Relaxed structures from a DFT study of the reaction O-AlMe(OiPr)* + H2O2 → O-Al(OMe)(OiPr)* + H2O (oxidant's insertion; following O-H* + AlMe2(OiPr) → O-AlMe(OiPr)* + CH4; the grafted Al is bonded to one O and one OH of the surface) on hydroxylated α-Al2O3(0001), with 15.3 bridging OH per nm²

They can include metastable forms and reference structures, such as a clean host or a free molecule. Learned potentials proposed many of the starting structures, and made any amorphous part.

A slab (Al50C4H32O87), relaxed in r2SCAN+rVV10 with the first 35 atoms held:
173
Lattice="12.5758 0 0 -6.2879 10.891 0 0 0 25" pbc="T T F"
Al 0.001 0 6
Al 8.085 1.556 6
Al 3.594 3.112 6
Al -0.897 4.668 6
Al 7.187 6.224 6
Al 2.696 7.78 6
Al -1.796 9.335 6
O 11.002 0.59 6.137
O 1.299 1.069 6.137
O 3.871 1.453 6.137
O 6.511 2.146 6.137
O 9.383 2.625 6.137
O -0.621 3.009 6.137
O 2.019 3.702 6.137
O 4.892 4.181 6.137
O 7.464 4.565 6.137
O -2.472 5.258 6.137
O 0.401 5.737 6.137
O 2.972 6.121 6.137
O 5.612 6.814 6.137
O -4.091 7.293 6.137
O -1.519 7.677 6.137
O 1.121 8.369 6.137
O 3.994 8.848 6.137
O 6.565 9.233 6.137
O -3.37 9.925 6.137
O -0.498 10.404 6.137
O 2.074 10.788 6.137
Al 5.39 1.038 7.002
Al 0.899 2.594 7.002
Al 8.984 4.149 7.002
Al 4.492 5.705 7.002
Al 0.001 7.261 7.002
Al -4.49 8.817 7.002
Al 3.594 10.373 7.002
Al 2.695 0.517 7.279
Al 10.779 2.075 7.28
Al 6.291 3.631 7.282
Al 1.795 5.187 7.278
Al -2.695 6.743 7.28
Al 5.391 8.298 7.284
Al 0.899 9.856 7.282
O 4.278 0.067 8.282
O 6.792 0.561 8.281
O 9.6 0.931 8.28
O -0.215 1.614 8.28
O 2.299 2.108 8.27
O 5.109 2.49 8.279
O 7.868 3.179 8.28
O 10.382 3.669 8.274
O 0.613 4.042 8.273
O 3.376 4.734 8.284
O 5.889 5.227 8.281
O 8.698 5.601 8.277
O -1.116 6.295 8.27
O 1.402 6.789 8.277
O 4.204 7.155 8.285
O 6.97 7.844 8.282
O -3.092 8.339 8.277
O -0.282 8.716 8.284
O 2.476 9.402 8.288
O 4.991 9.892 8.283
O -4.774 10.265 8.278
Al 3.598 3.101 9.14
Al -0.907 4.671 9.148
Al 8.09 1.56 9.155
Al 7.191 6.221 9.154
Al 2.693 7.785 9.156
Al -1.8 9.337 9.154
Al -6.284 10.882 9.154
Al 5.395 1.037 9.617
Al 0.887 2.574 9.595
Al 8.986 4.155 9.62
Al 4.493 5.708 9.61
Al -0.014 7.277 9.605
Al -4.487 8.813 9.616
Al 3.596 10.378 9.619
O 2.209 3.567 10.43
O 0.213 5.641 10.419
O 8.367 0.126 10.47
O 11.19 0.483 10.48
O 1.12 0.957 10.464
O 3.875 1.677 10.466
O 6.693 2.037 10.475
O 9.197 2.518 10.46
O -0.612 3.226 10.456
O 4.697 4.081 10.474
O 7.46 4.791 10.467
O -2.276 5.152 10.456
O 2.952 6.344 10.475
O 5.792 6.705 10.468
O 8.302 7.185 10.472
O -1.523 7.904 10.466
O 1.3 8.249 10.498
O 3.808 8.738 10.471
O 6.566 9.455 10.465
O -3.18 9.813 10.466
O -0.674 10.299 10.472
Al 1.758 5.14 11.248
Al 2.709 0.512 11.395
Al 10.778 2.087 11.406
Al 6.29 3.634 11.401
Al -2.686 6.724 11.409
Al 5.398 8.301 11.396
Al 0.913 9.868 11.395
Al -0.01 0.02 11.723
Al 8.073 1.587 11.728
Al 3.572 3.136 11.712
Al -0.87 4.655 11.737
Al 7.16 6.246 11.724
Al 2.693 7.8 11.743
Al -1.801 9.338 11.721
O -1.294 6.208 12.544
O 6.949 0.453 12.619
O 9.612 1.118 12.594
O -0.37 1.567 12.623
O 2.441 2.018 12.592
H 0.379 2.192 12.565
O 5.094 2.683 12.584
O 7.66 3.107 12.625
O -2.042 3.554 12.563
O 0.682 4.331 12.584
O 3.115 4.716 12.571
O 6.021 5.121 12.604
H 3.873 5.33 12.625
O 8.684 5.772 12.591
O 4.221 7.312 12.569
O 6.762 7.769 12.627
O -2.944 8.225 12.609
H 7.517 8.382 12.648
O -0.253 8.885 12.602
O 2.286 9.33 12.624
O 5.144 9.79 12.609
O -4.758 10.439 12.568
O -2.209 10.866 12.627
H 4.823 0.598 12.661
H 8.41 3.727 12.652
H 0.684 7.148 12.745
H 3.039 9.944 12.664
O 1.565 6.714 12.766
H 7.353 0.19 13.45
H 9.743 1.432 13.492
H 2.75 1.783 13.469
H 5.262 2.91 13.498
H -1.847 3.409 13.509
H 6.379 4.856 13.454
H 8.801 6.046 13.501
H -1.125 6.189 13.504
H 4.369 7.516 13.492
H -2.603 8.009 13.479
H -0.156 9.274 13.473
H 5.496 9.515 13.458
H -4.577 10.651 13.484
Al 1.46 5.188 13.927
H -0.345 1.996 14.351
O -0.057 5.682 14.826
H -0.837 4.214 15.102
O -1.355 3.364 15.197
H 3.042 3.69 15.245
O -0.282 2.381 15.255
H 3.65 5.329 15.298
H 0.53 8.261 15.261
C 2.73 4.735 15.364
H -1.889 7.5 15.561
H 1.837 7.288 15.942
C -0.124 6.371 16.068
C 0.795 7.583 16.077
H -2.225 5.898 16.261
C -1.571 6.77 16.316
H 2.349 4.832 16.384
H 0.189 5.687 16.87
H 0.714 8.127 17.02
H -1.695 7.233 17.296

A slab (Al50C4H32O87), relaxed in r2SCAN+rVV10 with the first 35 atoms held:
173
Lattice="12.5758 0 0 -6.2879 10.891 0 0 0 25" pbc="T T F"
Al 0.001 0 6
Al 8.085 1.556 6
Al 3.594 3.112 6
Al -0.897 4.668 6
Al 7.187 6.224 6
Al 2.696 7.78 6
Al -1.796 9.335 6
O 11.002 0.59 6.137
O 1.299 1.069 6.137
O 3.871 1.453 6.137
O 6.511 2.146 6.137
O 9.383 2.625 6.137
O -0.621 3.009 6.137
O 2.019 3.702 6.137
O 4.892 4.181 6.137
O 7.464 4.565 6.137
O -2.472 5.258 6.137
O 0.401 5.737 6.137
O 2.972 6.121 6.137
O 5.612 6.814 6.137
O -4.091 7.293 6.137
O -1.519 7.677 6.137
O 1.121 8.369 6.137
O 3.994 8.848 6.137
O 6.565 9.233 6.137
O -3.37 9.925 6.137
O -0.498 10.404 6.137
O 2.074 10.788 6.137
Al 5.39 1.038 7.002
Al 0.899 2.594 7.002
Al 8.984 4.149 7.002
Al 4.492 5.705 7.002
Al 0.001 7.261 7.002
Al -4.49 8.817 7.002
Al 3.594 10.373 7.002
Al 2.695 0.517 7.279
Al 10.779 2.075 7.281
Al 6.291 3.631 7.282
Al 1.795 5.187 7.278
Al -2.695 6.743 7.28
Al 5.392 8.298 7.284
Al 0.899 9.856 7.282
O 4.278 0.067 8.283
O 6.791 0.561 8.281
O 9.6 0.932 8.28
O -0.215 1.615 8.28
O 2.299 2.109 8.27
O 5.109 2.489 8.279
O 7.868 3.179 8.28
O 10.382 3.669 8.274
O 0.612 4.042 8.273
O 3.375 4.734 8.283
O 5.888 5.227 8.28
O 8.698 5.601 8.277
O -1.116 6.295 8.27
O 1.402 6.79 8.277
O 4.205 7.156 8.284
O 6.97 7.844 8.282
O -3.092 8.339 8.278
O -0.282 8.716 8.284
O 2.477 9.403 8.287
O 4.991 9.893 8.283
O -4.774 10.265 8.278
Al 3.598 3.101 9.141
Al -0.906 4.671 9.148
Al 8.09 1.56 9.155
Al 7.191 6.222 9.153
Al 2.693 7.785 9.154
Al -1.799 9.336 9.155
Al -6.283 10.882 9.154
Al 5.394 1.037 9.617
Al 0.887 2.574 9.595
Al 8.986 4.155 9.619
Al 4.492 5.708 9.609
Al -0.013 7.276 9.605
Al -4.487 8.813 9.616
Al 3.597 10.379 9.619
O 2.207 3.568 10.433
O 0.214 5.639 10.418
O 8.367 0.125 10.47
O 11.19 0.483 10.481
O 1.12 0.957 10.465
O 3.874 1.677 10.466
O 6.693 2.037 10.475
O 9.197 2.518 10.46
O -0.612 3.226 10.458
O 4.697 4.081 10.472
O 7.459 4.791 10.466
O -2.277 5.152 10.454
O 2.952 6.346 10.472
O 5.792 6.705 10.467
O 8.301 7.186 10.472
O -1.522 7.904 10.467
O 1.3 8.251 10.496
O 3.809 8.739 10.471
O 6.566 9.455 10.465
O -3.18 9.813 10.468
O -0.674 10.298 10.473
Al 1.759 5.141 11.256
Al 2.71 0.513 11.396
Al 10.778 2.087 11.408
Al 6.289 3.633 11.4
Al -2.687 6.724 11.409
Al 5.399 8.302 11.396
Al 0.913 9.868 11.396
Al -0.01 0.021 11.724
Al 8.073 1.587 11.728
Al 3.57 3.139 11.714
Al -0.873 4.656 11.733
Al 7.158 6.245 11.723
Al 2.696 7.801 11.736
Al -1.802 9.338 11.723
O -1.299 6.207 12.542
O 6.947 0.453 12.618
O 9.612 1.117 12.595
O -0.37 1.567 12.625
O 2.439 2.019 12.59
H 0.381 2.19 12.564
O 5.093 2.683 12.584
O 7.659 3.106 12.625
O -2.044 3.554 12.563
O 0.673 4.337 12.596
O 3.117 4.718 12.567
O 6.02 5.121 12.603
H 3.874 5.333 12.618
O 8.682 5.771 12.589
O 4.221 7.312 12.568
O 6.762 7.769 12.627
O -2.942 8.224 12.614
H 7.517 8.382 12.649
O -0.253 8.882 12.605
O 2.287 9.327 12.625
O 5.145 9.79 12.609
O -4.758 10.438 12.569
O -2.209 10.866 12.627
H 4.823 0.598 12.662
H 8.409 3.726 12.652
O 1.56 6.716 12.75
H 0.678 7.15 12.713
H 3.039 9.943 12.666
H 7.344 0.193 13.454
H 9.742 1.434 13.492
H 2.745 1.787 13.47
H 5.257 2.916 13.497
H -1.846 3.421 13.51
H 6.38 4.854 13.452
H 8.798 6.049 13.498
H -1.094 6.164 13.498
H 4.368 7.514 13.492
H -2.586 8.003 13.477
H -0.153 9.254 13.483
H 5.497 9.514 13.458
H -4.577 10.652 13.484
Al 1.426 5.214 13.938
H -0.329 2.041 14.351
O -0.083 5.761 14.817
H 1.254 8.097 14.976
O -1.357 3.39 15.206
H 3.027 3.689 15.201
H -0.864 4.253 15.163
O -0.257 2.436 15.25
H 3.605 5.336 15.323
C 2.696 4.723 15.358
H -1.108 7.397 15.487
C -0.257 6.766 15.81
C 0.959 7.677 15.941
H 1.81 7.125 16.346
H 2.299 4.776 16.374
H 0.738 8.502 16.623
H -1.52 5.513 17.043
C -0.626 6.131 17.14
H 0.19 5.493 17.487
H -0.815 6.895 17.897

A slab (Al50C4H32O87), relaxed in r2SCAN+rVV10 with the first 35 atoms held:
173
Lattice="12.5758 0 0 -6.2879 10.891 0 0 0 25" pbc="T T F"
Al 0.001 0 6
Al 8.085 1.556 6
Al 3.594 3.112 6
Al -0.897 4.668 6
Al 7.187 6.224 6
Al 2.696 7.78 6
Al -1.796 9.335 6
O 11.002 0.59 6.137
O 1.299 1.069 6.137
O 3.871 1.453 6.137
O 6.511 2.146 6.137
O 9.383 2.625 6.137
O -0.621 3.009 6.137
O 2.019 3.702 6.137
O 4.892 4.181 6.137
O 7.464 4.565 6.137
O -2.472 5.258 6.137
O 0.401 5.737 6.137
O 2.972 6.121 6.137
O 5.612 6.814 6.137
O -4.091 7.293 6.137
O -1.519 7.677 6.137
O 1.121 8.369 6.137
O 3.994 8.848 6.137
O 6.565 9.233 6.137
O -3.37 9.925 6.137
O -0.498 10.404 6.137
O 2.074 10.788 6.137
Al 5.39 1.038 7.002
Al 0.899 2.594 7.002
Al 8.984 4.149 7.002
Al 4.492 5.705 7.002
Al 0.001 7.261 7.002
Al -4.49 8.817 7.002
Al 3.594 10.373 7.002
Al 2.696 0.517 7.279
Al 10.779 2.075 7.28
Al 6.291 3.631 7.282
Al 1.795 5.188 7.278
Al -2.695 6.743 7.28
Al 5.391 8.298 7.284
Al 0.899 9.856 7.282
O 4.278 0.067 8.282
O 6.792 0.561 8.281
O 9.6 0.932 8.28
O -0.215 1.614 8.28
O 2.299 2.108 8.27
O 5.109 2.49 8.278
O 7.868 3.179 8.281
O 10.382 3.669 8.273
O 0.613 4.042 8.272
O 3.375 4.735 8.284
O 5.889 5.227 8.28
O 8.698 5.601 8.276
O -1.116 6.295 8.27
O 1.402 6.79 8.278
O 4.204 7.155 8.286
O 6.97 7.844 8.282
O -3.092 8.339 8.278
O -0.282 8.715 8.284
O 2.476 9.402 8.288
O 4.991 9.892 8.283
O -4.774 10.265 8.279
Al 3.598 3.101 9.14
Al -0.906 4.671 9.145
Al 8.09 1.56 9.155
Al 7.191 6.222 9.153
Al 2.693 7.786 9.158
Al -1.799 9.337 9.155
Al -6.284 10.881 9.154
Al 5.395 1.037 9.617
Al 0.887 2.573 9.594
Al 8.986 4.155 9.619
Al 4.491 5.709 9.61
Al -0.013 7.276 9.606
Al -4.487 8.814 9.617
Al 3.597 10.379 9.619
O 2.209 3.566 10.429
O 0.215 5.64 10.419
O 8.368 0.127 10.47
O 11.19 0.483 10.481
O 1.12 0.956 10.464
O 3.875 1.677 10.466
O 6.694 2.038 10.474
O 9.198 2.519 10.46
O -0.612 3.226 10.455
O 4.698 4.081 10.471
O 7.46 4.792 10.466
O -2.277 5.152 10.453
O 2.949 6.346 10.477
O 5.792 6.705 10.467
O 8.302 7.186 10.473
O -1.522 7.903 10.468
O 1.299 8.249 10.501
O 3.807 8.738 10.473
O 6.566 9.455 10.465
O -3.179 9.812 10.468
O -0.673 10.3 10.472
Al 1.761 5.136 11.252
Al 2.71 0.513 11.396
Al 10.779 2.088 11.408
Al 6.29 3.634 11.4
Al -2.686 6.724 11.409
Al 5.397 8.302 11.396
Al 0.914 9.87 11.395
Al -0.01 0.021 11.724
Al 8.074 1.59 11.728
Al 3.572 3.138 11.712
Al -0.869 4.655 11.728
Al 7.159 6.246 11.721
Al 2.689 7.799 11.748
Al -1.801 9.339 11.722
O -1.287 6.211 12.539
O 6.949 0.456 12.618
O 9.612 1.122 12.596
O -0.37 1.568 12.623
O 2.44 2.02 12.588
H 0.38 2.192 12.566
O 5.095 2.684 12.583
O 7.66 3.109 12.625
O -2.038 3.559 12.565
O 0.678 4.331 12.586
O 3.118 4.72 12.559
O 6.021 5.123 12.601
H 3.875 5.335 12.612
O 8.684 5.774 12.592
O 4.22 7.313 12.569
O 6.762 7.769 12.627
O -2.939 8.224 12.615
H 7.514 8.384 12.649
O -0.25 8.89 12.602
O 2.287 9.333 12.624
O 5.144 9.791 12.609
O -4.757 10.438 12.568
O -2.209 10.867 12.626
H 4.823 0.6 12.662
H 8.408 3.73 12.654
H 0.674 7.152 12.744
H 3.042 9.944 12.662
O 1.557 6.722 12.788
H 7.352 0.193 13.45
H 9.741 1.436 13.494
H 2.737 1.792 13.471
H 5.261 2.911 13.498
H -1.847 3.419 13.512
H 6.375 4.858 13.453
H -1.146 6.112 13.499
H 8.784 6.067 13.498
H 4.373 7.508 13.494
H -2.583 8.009 13.48
H -0.146 9.273 13.474
H 5.492 9.517 13.46
H -4.575 10.648 13.484
Al 1.423 5.193 13.941
H -0.366 1.995 14.35
O -0.092 5.683 14.843
H 3.107 3.667 15.09
H -0.301 7.707 15.09
O -1.389 3.34 15.221
H -0.877 4.193 15.203
O -0.312 2.36 15.263
C 2.7 4.654 15.338
H 3.567 5.327 15.379
H -2.491 6.542 15.425
C -0.353 6.784 15.697
C -1.769 6.652 16.241
H 2.287 4.589 16.345
H 1.669 7.04 16.433
C 0.658 6.912 16.824
H -2.052 7.524 16.833
H -1.848 5.762 16.869
H 0.644 6.015 17.446
H 0.42 7.774 17.45

A slab (Al50C4H32O87), relaxed in r2SCAN+rVV10 with the first 35 atoms held:
173
Lattice="12.5758 0 0 -6.2879 10.891 0 0 0 25" pbc="T T F"
Al 0.001 0 6
Al 8.085 1.556 6
Al 3.594 3.112 6
Al -0.897 4.668 6
Al 7.187 6.224 6
Al 2.696 7.78 6
Al -1.796 9.335 6
O 11.002 0.59 6.137
O 1.299 1.069 6.137
O 3.871 1.453 6.137
O 6.511 2.146 6.137
O 9.383 2.625 6.137
O -0.621 3.009 6.137
O 2.019 3.702 6.137
O 4.892 4.181 6.137
O 7.464 4.565 6.137
O -2.472 5.258 6.137
O 0.401 5.737 6.137
O 2.972 6.121 6.137
O 5.612 6.814 6.137
O -4.091 7.293 6.137
O -1.519 7.677 6.137
O 1.121 8.369 6.137
O 3.994 8.848 6.137
O 6.565 9.233 6.137
O -3.37 9.925 6.137
O -0.498 10.404 6.137
O 2.074 10.788 6.137
Al 5.39 1.038 7.002
Al 0.899 2.594 7.002
Al 8.984 4.149 7.002
Al 4.492 5.705 7.002
Al 0.001 7.261 7.002
Al -4.49 8.817 7.002
Al 3.594 10.373 7.002
Al 2.696 0.517 7.279
Al 10.779 2.075 7.281
Al 6.291 3.631 7.281
Al 1.796 5.188 7.278
Al -2.694 6.743 7.281
Al 5.391 8.298 7.283
Al 0.899 9.856 7.282
O 4.278 0.067 8.282
O 6.792 0.562 8.28
O 9.601 0.932 8.279
O -0.215 1.614 8.28
O 2.299 2.108 8.27
O 5.109 2.49 8.278
O 7.868 3.179 8.28
O 10.382 3.67 8.275
O 0.613 4.042 8.273
O 3.375 4.734 8.284
O 5.889 5.227 8.28
O 8.699 5.601 8.278
O -1.116 6.295 8.271
O 1.402 6.79 8.277
O 4.204 7.155 8.286
O 6.971 7.843 8.282
O -3.092 8.339 8.278
O -0.282 8.716 8.284
O 2.477 9.403 8.287
O 4.991 9.892 8.283
O -4.773 10.265 8.278
Al 3.598 3.101 9.14
Al -0.905 4.671 9.149
Al 8.09 1.561 9.154
Al 7.191 6.222 9.155
Al 2.693 7.785 9.157
Al -1.798 9.338 9.155
Al -6.283 10.881 9.153
Al 5.396 1.038 9.617
Al 0.888 2.572 9.594
Al 8.987 4.157 9.62
Al 4.492 5.709 9.609
Al -0.013 7.277 9.605
Al -4.486 8.813 9.616
Al 3.596 10.378 9.618
O 2.209 3.566 10.43
O 0.214 5.641 10.419
O 8.368 0.127 10.468
O 11.191 0.483 10.479
O 1.121 0.956 10.463
O 3.876 1.677 10.466
O 6.694 2.038 10.474
O 9.197 2.519 10.459
O -0.61 3.226 10.457
O 4.697 4.082 10.473
O 7.461 4.792 10.466
O -2.275 5.152 10.457
O 2.95 6.345 10.476
O 5.793 6.705 10.468
O 8.302 7.185 10.473
O -1.522 7.904 10.467
O 1.3 8.25 10.496
O 3.808 8.738 10.472
O 6.566 9.455 10.465
O -3.179 9.813 10.467
O -0.673 10.3 10.471
Al 1.759 5.137 11.248
Al 2.71 0.513 11.394
Al 10.779 2.088 11.404
Al 6.29 3.635 11.4
Al -2.686 6.725 11.41
Al 5.397 8.301 11.397
Al 0.914 9.87 11.394
Al -0.009 0.019 11.721
Al 8.074 1.589 11.727
Al 3.571 3.138 11.713
Al -0.869 4.657 11.737
Al 7.16 6.246 11.724
Al 2.69 7.801 11.745
Al -1.801 9.34 11.722
O -1.292 6.211 12.546
O 6.947 0.455 12.616
O 9.613 1.119 12.594
O -0.368 1.566 12.62
O 2.442 2.019 12.592
H 0.381 2.19 12.565
O 5.095 2.685 12.584
O 7.661 3.108 12.624
O -2.039 3.553 12.564
O 0.683 4.337 12.588
O 3.114 4.717 12.568
O 6.022 5.122 12.603
H 3.871 5.331 12.622
O 8.685 5.773 12.592
O 4.219 7.312 12.569
O 6.762 7.77 12.628
O -2.941 8.226 12.613
H 7.515 8.384 12.65
O -0.25 8.886 12.596
O 2.287 9.334 12.622
O 5.145 9.79 12.608
O -4.757 10.439 12.568
O -2.208 10.867 12.626
H 4.827 0.597 12.66
H 8.41 3.728 12.653
H 0.673 7.165 12.738
H 3.039 9.948 12.662
O 1.553 6.727 12.773
H 7.343 0.195 13.452
H 9.742 1.433 13.492
H 2.756 1.78 13.467
H 5.261 2.915 13.498
H -1.838 3.388 13.505
H 6.382 4.855 13.452
H 8.798 6.049 13.502
H -1.149 6.167 13.51
H 4.368 7.509 13.494
H -2.593 8.01 13.48
H -0.137 9.258 13.473
H 5.493 9.515 13.459
H -4.578 10.653 13.483
Al 1.437 5.215 13.932
H -0.341 1.931 14.342
O -0.098 5.638 14.836
H -0.837 4.137 15.103
O -1.356 3.288 15.195
H 3.669 5.426 15.21
O -0.289 2.299 15.255
H 3.044 3.797 15.306
H 0.071 8.292 15.343
C 2.746 4.851 15.359
H -2.135 7.136 15.714
H 1.591 7.498 15.785
C -0.186 6.293 16.096
C 0.545 7.625 16.07
H 2.412 5.029 16.384
H -2.176 5.516 16.444
C -1.655 6.475 16.446
H 0.276 5.653 16.861
H 0.512 8.11 17.048
H -1.774 6.929 17.431

A slab (Al50C4H30O85), relaxed in r2SCAN+rVV10 with the first 35 atoms held:
169
Lattice="12.5758 0 0 -6.2879 10.891 0 0 0 25" pbc="T T F"
Al 0.001 0 6
Al 8.085 1.556 6
Al 3.594 3.112 6
Al -0.897 4.668 6
Al 7.187 6.224 6
Al 2.696 7.78 6
Al -1.796 9.335 6
O 11.002 0.59 6.137
O 1.299 1.069 6.137
O 3.871 1.453 6.137
O 6.511 2.146 6.137
O 9.383 2.625 6.137
O -0.621 3.009 6.137
O 2.019 3.702 6.137
O 4.892 4.181 6.137
O 7.464 4.565 6.137
O -2.472 5.258 6.137
O 0.401 5.737 6.137
O 2.972 6.121 6.137
O 5.612 6.814 6.137
O -4.091 7.293 6.137
O -1.519 7.677 6.137
O 1.121 8.369 6.137
O 3.994 8.848 6.137
O 6.565 9.233 6.137
O -3.37 9.925 6.137
O -0.498 10.404 6.137
O 2.074 10.788 6.137
Al 5.39 1.038 7.002
Al 0.899 2.594 7.002
Al 8.984 4.149 7.002
Al 4.492 5.705 7.002
Al 0.001 7.261 7.002
Al -4.49 8.817 7.002
Al 3.594 10.373 7.002
Al 2.695 0.517 7.279
Al 10.78 2.075 7.28
Al 6.291 3.631 7.282
Al 1.795 5.187 7.278
Al -2.694 6.743 7.281
Al 5.392 8.298 7.283
Al 0.899 9.856 7.281
O 4.278 0.067 8.282
O 6.791 0.562 8.28
O 9.6 0.933 8.28
O -0.215 1.616 8.28
O 2.299 2.11 8.272
O 5.109 2.49 8.279
O 7.869 3.178 8.282
O 10.382 3.669 8.275
O 0.613 4.042 8.274
O 3.375 4.734 8.284
O 5.889 5.227 8.28
O 8.699 5.6 8.279
O -1.117 6.293 8.273
O 1.401 6.789 8.276
O 4.204 7.155 8.284
O 6.97 7.843 8.281
O -3.093 8.339 8.277
O -0.282 8.716 8.281
O 2.477 9.403 8.285
O 4.992 9.892 8.28
O -4.773 10.265 8.278
Al 3.597 3.102 9.144
Al -0.904 4.669 9.15
Al 8.09 1.559 9.154
Al 7.19 6.222 9.153
Al 2.692 7.784 9.153
Al -1.799 9.337 9.153
Al -6.283 10.882 9.154
Al 5.394 1.039 9.616
Al 0.888 2.575 9.6
Al 8.985 4.154 9.619
Al 4.49 5.709 9.61
Al -0.013 7.276 9.605
Al -4.487 8.814 9.616
Al 3.597 10.378 9.615
O 2.205 3.569 10.439
O 0.215 5.64 10.42
O 8.367 0.129 10.464
O 11.192 0.479 10.472
O 1.121 0.957 10.464
O 3.875 1.679 10.467
O 6.695 2.04 10.475
O 9.202 2.525 10.472
O -0.611 3.229 10.462
O 4.696 4.082 10.472
O 7.459 4.79 10.466
O -2.279 5.142 10.464
O 2.951 6.347 10.474
O 5.793 6.704 10.467
O 8.302 7.184 10.472
O -1.525 7.907 10.461
O 1.302 8.254 10.489
O 3.81 8.739 10.467
O 6.569 9.454 10.464
O -3.18 9.814 10.468
O -0.675 10.3 10.471
Al 1.761 5.143 11.267
Al 2.708 0.515 11.393
Al 10.791 2.078 11.402
Al 6.286 3.635 11.398
Al -2.688 6.726 11.406
Al 5.401 8.301 11.392
Al 0.914 9.87 11.387
Al -0.011 0.024 11.726
Al 8.071 1.591 11.727
Al 3.566 3.143 11.719
Al -0.872 4.668 11.736
Al 7.16 6.245 11.724
Al 2.697 7.805 11.734
Al -1.803 9.338 11.722
O -1.311 6.215 12.531
O 6.945 0.454 12.613
O 9.608 1.106 12.576
O -0.405 1.544 12.628
O 2.446 2.015 12.603
O 5.093 2.684 12.584
O 7.657 3.106 12.632
O -2.011 3.547 12.622
O 0.669 4.355 12.606
O 3.119 4.72 12.572
O 6.022 5.121 12.604
H 3.873 5.337 12.618
O 8.683 5.764 12.587
O 4.221 7.312 12.565
O 6.764 7.768 12.629
O -2.945 8.227 12.613
O -0.247 8.879 12.59
O 2.289 9.336 12.616
O 5.143 9.781 12.604
H 3.041 9.952 12.646
O -4.758 10.439 12.57
O -2.206 10.867 12.628
H 4.831 0.594 12.655
H 0.344 2.163 12.67
H 8.399 3.734 12.665
O 1.55 6.74 12.749
H 0.679 7.201 12.713
H 7.519 8.38 12.651
H 7.344 0.181 13.443
H 5.508 9.502 13.447
H 9.774 1.384 13.477
H 2.806 1.755 13.454
H 5.261 2.927 13.494
H -1.604 3.298 13.457
H 6.387 4.855 13.45
H 8.821 6.03 13.496
H -1.123 6.215 13.497
H 4.367 7.519 13.487
H -2.587 7.998 13.473
H -0.128 9.22 13.478
H -4.594 10.685 13.48
Al 1.351 5.281 13.953
O -0.139 5.855 14.776
H 2.95 3.797 15.291
H 3.55 5.436 15.275
C 2.633 4.843 15.383
H -0.176 8.422 15.6
H -2.316 7.094 15.698
H 1.367 7.662 16.024
C -0.336 6.328 16.083
H -2.278 5.392 16.198
C 0.304 7.699 16.268
H 2.277 4.983 16.407
C -1.831 6.373 16.367
H 0.128 5.634 16.801
H 0.194 8.06 17.293
H -2.038 6.681 17.394
